hexagonal NbN (niobium(III) nitride) in P$\bar{6}$m2, Ti interstitial migration; r2SCAN; Bader charge on Ti at the saddle point: 0.99 e; Ti magnetic moment at the saddle point: 0.13 μB; defect relaxation volume in the saddle-point configuration: 22.0 Å³; d$_{min}$(Ti-N) at the TS: 1.89 Å; d$_{min}$(Ti-Nb) at the TS: 2.08 Å
antipolar orthorhombic (Pbca) Hf0.75Zr0.25O2 with La on 12.5% of the cation sites and compensating vacancies on 3.12% of the O sites, stress-free, one quasi-random Hf21Zr7La4O62 cell; LDA (remark: not checked against measurements); min(a$_{pc}$, b$_{pc}$, c$_{pc}$): 5.022 Å; intermediate pseudo-cubic cell parameter: 5.099 Å; long-axis lattice parameter of the pseudocubic cell: 5.233 Å